compound & symmetry & system & method & remark & energy of formation [eV] \\
\hline
NbPtS3Se & Pm & neutral S-site vacancy (V_S) (site 1 of 3), 24-atom cell, from the pure elements & PET-OMAD-S (machine-learned potential) & doubtful: it includes the strain energy of another functional's geometry & 1.63 \\
V6CrGe & Pm-3 & neutral H interstitial defect (H_i), 32-atom cell, from the pure elements & AM05 & doubtful: it includes the strain energy of another functional's geometry & -0.28 \\
KZrF5 & Immm & neutral O interstitial defect (O_i), 28-atom cell, from the pure elements & LDA & doubtful: it includes the strain energy of another functional's geometry & 1.79 \\
Zr3Ta3Al2C4 & P3m1 & neutral Zr-site vacancy (V_Zr) (site 1 of 3), 36-atom cell, from the pure elements & HSE06 & doubtful: it includes the strain energy of another functional's geometry & 5.45 \\
ordered Na0.5Li0.5BaH3 & P4/mmm & neutral Na-on-Li antisite defect (Na_Li), 40-atom cell, from the pure elements & LDA & doubtful: it includes the strain energy of another functional's geometry & 0.75 \\
Mo3InS3 & P63/m & neutral In self-interstitial (In_i), 28-atom cell, from the pure elements & r²SCAN & - & 0.88 \\
KMg4Sb3 & P4/mmm & neutral Sb-on-Mg antisite defect (Sb_Mg), 32-atom cell, from the pure elements & r²SCAN & doubtful & 2.19 \\
Zr3TiN4 & Cmmm & neutral N interstitial, 32-atom cell, from the pure elements & HSE06 & doubtful: it includes the strain energy of another functional's geometry & 2.51 \\
FeCoAs4 & P2/m & neutral As-site vacancy (V_As) (next to 1 As, 2 Co and 1 Fe), 24-atom cell, from the pure elements & SevenNet-l3i5 (machine-learned potential) & - & 2.10 \\
Au5SiSb & P4/mmm & neutral Sb-site vacancy (V_Sb), 28-atom cell, from the pure elements & PET-OMat-S (machine-learned potential) & - & 0.15 \\
Sc6GeAs2Te3 & P-1 & neutral Ge-on-Sc antisite (next to 2 As, 1 Ge and 3 Te), 36-atom cell, from the pure elements & LDA & doubtful: it includes the strain energy of another functional's geometry & 2.71 \\
La3Rh2AgIn3 & P31m & neutral Rh-on-La antisite defect (Rh_La), 27-atom cell, from the pure elements & HSE06 & doubtful: it includes the strain energy of another functional's geometry & 1.97 \\
Cr8Ru & I4/mmm & neutral Cr-site vacancy (V_Cr) (14-fold site), 27-atom cell, Ru-rich & AM05 & doubtful: it includes the strain energy of another functional's geometry & 2.35 \\
ZrCuSn & P31m & neutral Sn-site vacancy (V_Sn) (6-fold site), 27-atom cell, from the pure elements & PBEsol & - & 2.22 \\
BaMgAl2Si & Imm2 & neutral Al-site vacancy (V_Al) (4-fold site), 25-atom cell, from the pure elements & r²SCAN+D3(BJ)-ATM & - & 1.23 \\
Mo6CoPt & P4/mmm & neutral C interstitial defect (C_i), 32-atom cell, from the pure elements & SCAN+rVV10 & doubtful: it includes the strain energy of another functional's geometry & -0.74 \\
Mg3Zn4O7 & R3 & neutral O-site vacancy (V_O) (site 3 of 3), 28-atom cell, from the pure elements & HSE06 & doubtful: it includes the strain energy of another functional's geometry & 5.01 \\
ordered Ga0.875Al0.125As0.125Sb0.875 & R3m & neutral Sb-on-Ga antisite defect (Sb_Ga) (site 6 of 7), 48-atom cell, from the pure elements & r²SCAN & - & 2.22 \\
NaAg2SbBr6 & R3 & neutral Cu interstitial, 30-atom cell, from the pure elements & HSE06 & doubtful: it includes the strain energy of another functional's geometry & 1.30 \\
Ge3Si2 & I41/amd & neutral H interstitial, 30-atom cell, Si-rich & HSE06 & doubtful: it includes the strain energy of another functional's geometry & 1.81 \\
ordered Nb2CSi0.5Sn0.5 & P-6m2 & neutral Si-on-Sn antisite defect (Si_Sn), 32-atom cell, from the pure elements & MACE-MPA-0 (machine-learned potential) & - & -0.25 \\
GaAl5As6 & Pmm2 & neutral Ga-on-Al antisite defect (Ga_Al) (site 3 of 3), 24-atom cell, from the pure elements & TPSS & doubtful: it includes the strain energy of another functional's geometry & 0.32 \\
TiRhP & P31m & neutral Rh-on-Ti antisite, 27-atom cell, from the pure elements & PBEsol & - & 1.86 \\
KIBr2 & R-3m & neutral K vacancy, 28-atom cell, from the pure elements & PET-OMat-S (machine-learned potential) & - & 3.74 \\